Calculated properties

Task: estimate the r²SCAN result for interstitial N next to interstitial N in wurtzite GaN [P63mc] (charge +2, Cs symmetry, local vibrational mode: the 3rd highest of 8 found about its light atoms, mainly a stretch of N-N) (remark: the defect has a further local mode, which wasn't calculated).
Answer: isotope shift of the harmonic wavenumber (¹⁵N in place of ¹⁴N at both of the defect's N) -20.0 cm-1 and isotope shift of the harmonic wavenumber (¹⁵N in place of ¹⁴N at an N 1.36 Å from the defect's N) -14.2 cm-1

Task: estimate the r²SCAN result for the O–Se complex (O(i)–Se(Si)) in Si-I (charge +1, Cs symmetry, local vibrational mode: the highest of 2, an asymmetric Si-O-Si stretch).
Answer: isotope shift of the harmonic wavenumber (¹⁸O in place of ¹⁶O at the defect's O) -50.4 cm-1

Task: estimate the r²SCAN result for the Si–N complex (Si(Hf)–N(O)) in monoclinic HfO2 (charge +3, at a 3-fold site of O, C1 symmetry, local vibrational mode: the only one) (remark: its lab check passed, but had no case like this).
Answer: isotope shift of the harmonic wavenumber (¹⁵N in place of ¹⁴N at the defect's N) -19.5 cm-1, isotope shift of the harmonic wavenumber (³⁰Si in place of ²⁸Si at the defect's Si) -1.2 cm-1 and isotope shift of the harmonic wavenumber (¹⁸O in place of ¹⁶O at an O 1.42 Å from the defect's N) -14.4 cm-1

Task: estimate the r²SCAN result for the N–Hf complex (N(O)–Hf(Si)) in alpha-quartz SiO2 (charge +2, C1 symmetry, local vibrational mode: the only one, mainly a stretch of O-N) (remark: its lab check passed, but had no case like this; may lie within the host's longitudinal optical band).
Answer: isotope shift of the harmonic wavenumber (¹⁵N in place of ¹⁴N at the defect's N) -24.7 cm-1 and isotope shift of the harmonic wavenumber (¹⁸O in place of ¹⁶O at an O 1.33 Å from the defect's N) -27.0 cm-1